Calculated properties

r²SCAN+rVV10 predicts that K2AuI (P21/m, #11) has a splitting of the top two valence bands of 1.72 eV.